Computed values

- manganese niobium vanadium oxide (MnNbVO6) (No. 8): r²SCAN+U Mn-projected mean phonon frequency 161 cm-1, Nb-projected mean phonon frequency 266 cm-1, V-projected mean phonon frequency 354 cm-1, O-projected mean phonon frequency 434 cm-1
- scandium aluminum oxide (Sc3AlO6) (No. 148): r²SCAN Sc-projected mean phonon frequency 302 cm-1, Al-projected mean phonon frequency 408 cm-1, O-projected mean phonon frequency 459 cm-1
- BaAgAuSiTe4 (No. 5): r²SCAN+rVV10 Ag-projected mean phonon frequency 68 cm-1, Ba-projected mean phonon frequency 71 cm-1, Au-projected mean phonon frequency 62 cm-1, Si-projected mean phonon frequency 320 cm-1, Te-projected mean phonon frequency 101 cm-1
- CdI2 (R-3m): r²SCAN+rVV10 Cd-projected mean phonon frequency 83 cm-1, I-projected mean phonon frequency 78 cm-1
- MgTe (P63/m): r²SCAN+rVV10 Mg-projected mean phonon frequency 224 cm-1, Te-projected mean phonon frequency 88 cm-1
- Eu(OH)I (No. 12): r²SCAN Eu-projected mean phonon frequency 87 cm-1, O-projected mean phonon frequency 353 cm-1, H-projected mean phonon frequency 1565 cm-1, I-projected mean phonon frequency 67 cm-1
- K2MoO2(P2O7) (No. 15): r²SCAN K-projected mean phonon frequency 117 cm-1, Mo-projected mean phonon frequency 272 cm-1, P-projected mean phonon frequency 637 cm-1, O-projected mean phonon frequency 496 cm-1
- Ba-Ga compound BaGa4 (No. 139): r²SCAN Ba-projected mean phonon frequency 91 cm-1, Ga-projected mean phonon frequency 130 cm-1
- Eu-Hg-Sn compound EuHgSn (No. 186): r²SCAN Eu-projected mean phonon frequency 80 cm-1, Hg-projected mean phonon frequency 66 cm-1, Sn-projected mean phonon frequency 107 cm-1
- barium lutetium rhenium oxide (Ba4LuRe2O12) (No. 166): r²SCAN mean vibrational frequency 292 cm-1, Debye temperature from the mean lattice vibrational frequency 560 K, width of the largest phonon bandgap 62 cm-1, zero-point vibrational energy (ZPVE) 54.3 meV atom⁻¹, specific heat cv at 298 K 0.301 J/g·K
- zinc indium sulfide (Zn5In2S8) (No. 119): r²SCAN Zn-projected mean phonon frequency 145 cm-1, In-projected mean phonon frequency 128 cm-1, S-projected mean phonon frequency 262 cm-1
- CaTa2O3(PO4)2 (No. 15): r²SCAN Ca-projected mean phonon frequency 210 cm-1, Ta-projected mean phonon frequency 187 cm-1, P-projected mean phonon frequency 652 cm-1, O-projected mean phonon frequency 496 cm-1